Calculated properties

ωB97M-V/SMD//B3LYP-D4 with no outer waters run on aqueous conversion of [Al(OH)2(H2O)3]⁺ (trigonal bipyramidal, singlet) to [Al(OH)2(H2O)4]⁺ (octahedral, singlet), balancing H2O in the liquid state (remark: not checked against measurements) finished: standard Gibbs energy change at 25 °C = 3.0 kJ/mol
r²SCAN run on symmetric [1-10] tilt grain boundary on the (112) plane of C11b MoSi₂ containing S in place of Mo, with 2.44 solute atoms per square nanometre finished: shortest S-Si distance = 2.34 Å, shortest S-Mo distance = 2.59 Å, expansion normal to the boundary, relative to the clean one = 0.16 Å
PBEsol on HSE06 geometries run on silicon, complex of a chromium interstitial defect and boron on a lattice site, charge 0, spin 5/2, about C3v symmetry, nucleus: Si with 4 Si at 2.34 to 2.36 Å, 4.81 Å from the atom with the most spin, mean of 3 alike (remark: the isotropic part lacks core polarization) finished: isotropic ²⁹Si hyperfine coupling a = -4.76 MHz, axial ²⁹Si hyperfine coupling b (A∥ = a + 2b) = -0.57 MHz
transition-state theory on rev-vdW-DF2//r2SCAN+rVV10 run on amorphous HfO₂ with 6.7 OH/nm², reaction O-H* + HfCp2Me2 → O-Hf(C5H5)2Me* + CH4 (HfCp2Me2 = bis(cyclopentadienyl)dimethylhafnium) at a full inhibitor layer of butanethiol (bound by BuSH + OH* → C4H9S* + H2O; 3.3 per nm²), 1.19 nm² supercell, gas pressure 10 Pa (remark: not checked against measurements; a spectator ligand has slipped on or left its metal; a surface atom is drawn up, over an unknown barrier; an unconfirmed saddle; one patch of a glass that a learned potential made; with estimated vibrations) finished: log10 of the rate constant of the reaction from the adsorbed state in s⁻¹ (250 °C) = -9.8
rev-vdW-DF2 run on NH3 adsorbed on Hf/N-terminated HfN(100) (remark: this method missed its lab check; the program warned about an electronic state) finished: adsorption energy (negative if bound) = -1.07 eV
HSE06 on r2SCAN geometries run on amorphous Ga-Zn mixed oxide with a molar Ga-to-Zn ratio of 5:1, O atom (bonded to 2 Ga and 1 Zn; 3.76 Å from the defect) at an O vacancy holding one H (charge -1; as H on metal; the missing O was bonded to 3 Ga; nearest metals Ga at 1.5 Å, Ga at 1.7 Å, Ga at 1.9 Å, Ga at 3.3 Å and Ga at 3.5 Å) (remark: such values missed their lab check; a learned potential made the glass; metals trap two of the electrons, and in HSE06 such forms are almost never as stable as charge +1) finished: quadrupole coupling C_Q of ¹⁷O = 5.27 MHz
ωB97M-V/SMD//B3LYP-D4 run on intermediate in the aqueous cleavage of the Si-N bond of Si(OH)3-NH2 (a cluster model of silicon nitride) by water (helped by acetic acid), 3 further explicit waters, etchant at 1 mol/L, associative path; at this point: adduct finished: Si-N Wiberg bond order (bond to the leaving group) = 0.40, intrinsic atomic orbital charge on the central Si = 1.86 e, intrinsic atomic orbital charge on the leaving N = -0.76 e
rev-vdW-DF2 run on Bi adatom defect in free-standing monolayer WSe₂ (2H phase) (remark: such values missed their lab check) finished: transition level above valence band (+1/0) = 0.08 eV, transition level below conduction band (+1/0) = 1.52 eV, transition level relative to the vacuum level (+1/0) = -5.23 eV, transition level above valence band (0/-1) = 1.72 eV, transition level below conduction band (0/-1) = -0.12 eV, transition level relative to the vacuum level (0/-1) = -3.59 eV
r²SCAN run on amorphous In₂O₃, In atom (neighbours O at 2.07, 2.11, 2.12 and 2.27 Å; nearest metal In at 3.04 Å; 2.11 Å from the defect) at an O vacancy (charge +1; the missing O was bonded to 3 In; nearest metals In at 2.0 Å, In at 2.1 Å, In at 2.5 Å, In at 3.4 Å and In at 3.7 Å) (remark: not checked against measurements; a learned potential made the glass; this method's Ga and In couplings were 30 to 70% too small in two measured radicals; the isotropic part lacks core polarization; this form is never the stable one in HSE06) finished: isotropic ¹¹⁵In hyperfine coupling = 1096 MHz, principal ¹¹⁵In hyperfine value (smallest in size) = 1035 MHz, principal ¹¹⁵In hyperfine value (middle in size) = 1037 MHz, principal ¹¹⁵In hyperfine value (largest in size) = 1216 MHz
HSE06 on r2SCAN geometries run on amorphous InGaZnO4 of low density (4.75 g/cm³), O atom (bonded to 2 In and 1 Ga at 1.90 to 2.12 Å), defect-free, quenched sample 4 (remark: such values missed their lab check; a learned potential made the glass) finished: quadrupole coupling C_Q of ¹⁷O = 5.90 MHz
rev-vdW-DF2 run on Ni(CH3CH(CH3)NCHCHNC(CH3)CH3)(iPr-dad) adsorbed on Al/Ni-terminated NiAl(110), iPr-dad: 1,4-diisopropyl-1,4-diazabutadiene finished: longest C-C bond length within the adsorbate = 1.53 Å, longest C-N bond length within the adsorbate = 1.51 Å, longest Ni-N bond length within the adsorbate = 1.91 Å
B2GP-PLYP-D3(BJ)//ωB97X-D3(BJ) run on gas-phase ion-pair formation e⁻ + SnH3(OiPr) → SnH2(OiPr)⁺ + H⁻ + e⁻ (remark: not checked against measurements) finished: thermochemical threshold energy at 0 K = 9.61 eV
harmonic transition-state theory on optB88-vdW//rev-vdW-DF2 run on the reaction AlH(CH3)2* + TiI4* → AlH(CH3)2I* + TiI3* on Al-terminated Al3Ti(110) (remark: the same calculation in rev-vdW-DF2 missed its lab check on barriers) finished: log10 of the forward rate constant in s⁻¹ (200 °C, per site at unit coverages) = 12.1, log10 of the forward rate constant in s⁻¹ (300 °C, per site at unit coverages) = 12.3, log10 of the forward rate constant in s⁻¹ (400 °C, per site at unit coverages) = 12.4
PBEsol at r2SCAN's lattice run on alpha-quartz silicon dioxide, complex of a copper interstitial defect and a carbon dopant on an oxygen site, defect charge -1, C1 point symmetry finished: mean distance from C to 3 Si neighbours (for the defect's C) = 1.752 Å
CCSD(T)//ωB97X-D3(BJ) run on gaseous ZnFI, name: fluoroiodozinc (remark: not checked against measurements; probably a little low, as the bonds to iodine come out too short) finished: vertical electron affinity = 0.36 eV, anion vertical detachment energy = 2.21 eV
r2SCAN+rVV10//rev-vdW-DF2 run on adlayer of NO on the Si-terminated (110) surface of Mo₃Si, cell cross-section 1.35 nm^2 (remark: not checked against measurements; at best metastable in rev-vdW-DF2; a forced packing, past saturation; may be too high, as it was run without spin) finished: mean adsorption energy per adsorbate (negative if bound) (17.7 per nm²) = -1.02 eV
r2SCAN+rVV10 run on TiN(100) (clean surface), reaction Mo(PhEt)2 → C16H19Mo* + H* (by C-H scission, on the surface's metal atoms; Mo(PhEt)2 = bis(ethylbenzene)molybdenum) at a full inhibitor layer of pyridine (bound by pyridine → C5H4N* + ½ H2; 4.5 per nm²), less one molecule per cell,, simulation cell cross-section 1.78 nm² (remark: not checked against measurements; an unconfirmed saddle) finished: activation barrier (from the adsorbed state) = 2.14 eV
r2SCAN on r2SCAN+rVV10 geometries run on amorphous SiBCN (hydrogen content 8 at.%, cell composition Si₂₈B₂₄N₅₄C₈H₁₀), one CH4 molecule (remark: not checked against measurements; the glass is a bond-switching model; for the intact gas, which may also react with the glass; in some cells counted from a lower form of the glass) finished: barrier to diffusion (highest point of the easiest path through the glass, relative to the lowest site, median over 5 cells) = 2.25 eV
scalar-relativistic ωB97M-V run on free pair of neutral aluminum and platinum atoms, lowest-energy spin-unrestricted solution found (remark: unlike r2SCAN's) finished: net number of unpaired spins (0.5 Å apart) = 1, net number of unpaired spins (1 Å apart) = 1
PBE0-D3(BJ)//ωB97X-D3(BJ) run on removal of one oxygen atom from an isolated MoOBr₃ molecule to leave MoBr₃ (remark: not checked against measurements) finished: bond dissociation energy at 0 K = 5.88 eV
r²SCAN run on tetragonal ZrO₂ (P42/nmc), film constrained in plane to the (111) net of the polar phase, biaxially strained by -3%, in its own energetically favored orientation (remark: the same calculation in r2SCAN+rVV10 missed its lab check; the tetragonal cell is distorted, and is tetragonal only on average) finished: energy relative to the polar Pca21 film = -43.3 meV per formula unit
DD-PBE0 run on interstitial N₂ molecule in a-InGaZnO of composition In:Ga:Zn = 1:1:4, EF = EC, N₂ gas reference (remark: a learned potential made the glass; not checked against measurements; without dispersion) finished: standard deviation over sites beside voids of the formation energy (charge 0) = 0.36 eV
ωB97M-V without VV10//ωB97X-D3(BJ) run on gaseous GeH2(CF3), name: dihydrido(trifluoromethyl)germanium (remark: not checked against measurements) finished: mean static electronic polarizability = 7.40 Å³
ωB97M-V//ωB97X-D3(BJ) run on removal of one chlorine atom from an isolated NHCl molecule to leave NH (remark: not checked against measurements) finished: bond dissociation energy at 0 K = 2.69 eV
B2GP-PLYP-D3(BJ)//ωB97X-D3(BJ) run on the gas-phase dissociative ionization e⁻ + Ga(C5Me5) → Ga⁺ + C5Me5 + 2 e⁻ (remark: not checked against measurements) finished: thermochemical threshold energy at 0 K = 9.49 eV
r2SCAN+rVV10 run on clean (110) surface of molybdenum, O atom (in C5O5W; bonded to C, and to 3 Mo of the surface) of the adsorbed product of the step W(CO)6 → W(CO)5* + CO*, surface coverage 0.89 nm⁻² (remark: the product may have lower forms) finished: bond length O-C = 1.35 Å, shortest bond length O-Mo (to the surface) = 2.25 Å, longest bond length O-Mo (to the surface) = 2.36 Å, height above the adsorbate-free surface's top heavy atom = 1.6 Å
r2SCAN+rVV10//rev-vdW-DF2 run on reaction 2 Ir(Me-amd)(CO)2(g) + 11 AlH3(N(CH3)3)(g) → Ir2Al9(s) + 2 AlH2(Me-amd)(g) + 11 N(CH3)3(g) + 4 CO(g) + 29/2 H2(g), Me-amd: N,N'-dimethylacetamidinate (remark: this method missed its lab check, putting depositions too far uphill) finished: electronic reaction energy = -4.38 eV, reaction free energy with each gas at 1 bar (200 °C) = -16.09 eV, reaction free energy with each gas at 1 bar (300 °C) = -18.32 eV, reaction free energy with each gas at 1 bar (400 °C) = -20.58 eV
r2SCAN with a full core hole run on amorphous In-Ga mixed oxide with a molar In-to-Ga ratio of 1:1, O atom (neighbours Ga at 2.02 Å (which has 5 O), In at 2.07 Å (5 O), In at 2.10 Å (5 O)), quenched structure 1, no defects, broadening of 1 eV, energy axis shifted so the ZnO peak matches experiment (remark: not checked against measurements; a learned potential made the glass) finished: peak cross-section of the O K-edge absorption (1st of 4 peaks) = 0.93 Mb, peak cross-section of the O K-edge absorption (2nd of 4 peaks) = 0.57 Mb, peak cross-section of the O K-edge absorption (3rd of 4 peaks) = 0.72 Mb, peak cross-section of the O K-edge absorption (4th of 4 peaks) = 0.65 Mb
r2SCAN+rVV10 run on a free-standing (010) film of 4 cation layers cut from polar orthorhombic (Pca21) Hf0.5Zr0.5O2, polar axis c, Hf and Zr in alternate planes, in-plane lattice relaxed, with areas as cut, bare (remark: the same calculation in HSE06 missed its lab check; the k-mesh can miss a band edge) finished: ionisation energy (from the bulk band edge, mean of both faces) = 7.87 eV
r2SCAN+rVV10 run on AlN(10-10), with one NH2 on each top Al and one H on each top N, after replacing 4.3 NH2 per nm² by F, reaction NH2(surface) + HF(g) → F(surface) + NH3(g), 0.93 nm² cell (remark: not checked against measurements) finished: mean reaction energy (from zero up to this coverage) = -1.36 eV, mean reaction energy (from 2.2 per nm² up to this coverage) = -1.26 eV
ωB97M-V//ωB97X-D3(BJ) run on gaseous PhCOOH, name: benzoic acid finished: C 2p share of the orbital emptied by vertical ionization = 96 %, root-mean-square radius of the orbital emptied by vertical ionization = 1.8 Å
r2SCAN with semicore states run on amorphous 5:1:6 indium-gallium-zinc oxide, O atom (bonded to 3 In and 1 Zn at 1.97 to 2.18 Å), undefected host, quenched structure no. 3 (remark: such values missed their lab check; a learned potential made the glass; the sign means little, as η is near 1) finished: quadrupole coupling C_Q of ¹⁷O = -1.45 MHz